| Crystal | Space group | Method | Volume per atom [A^3/atom] |
|---|---|---|---|
| Th$_3$PN$_3$ | P6$_3$mc | DFT (PBE) | 19.4 |